Computed values

With PBEsol, we obtain for Ag2Cu3 [R-3m] a bulk modulus B0 of 141 GPa.